{"compound": "C1 Mg1 N2", "space_group": "P63/mmc", "method": "PBEsol", "mean electron effective mass [electron masses]": 0.74}
{"compound": "S2 W1", "space_group": "P-6m2", "method": "LDA", "mean electron effective mass [electron masses]": 0.61}
{"compound": "Mg1 Pb3 Se4", "space_group": "I4/mmm", "method": "LAK", "mean electron effective mass [electron masses]": 0.24}
{"compound": "Ba1 Mo1 O4", "space_group": "I41/a", "system": "16 GPa", "method": "PBEsol", "mean electron effective mass [electron masses]": 1.87}
{"compound": "Ba1 Li2 O4 Si1", "space_group": "I-42m", "system": "under biaxial strain of +1% in the (100) plane", "method": "PBEsol", "mean electron effective mass [electron masses]": 0.50}
{"compound": "Ag2 Sr1 Te2", "space_group": "C2/c", "method": "PBEsol", "mean electron effective mass [electron masses]": 0.34}
{"compound": "As1 Na2 P1 Si1", "space_group": "Ima2", "method": "PBEsol", "mean electron effective mass [electron masses]": 0.62}
{"compound": "Ge1 O6 Ta1 Y1", "space_group": "P-31m", "method": "BLYP", "mean electron effective mass [electron masses]": 1.99}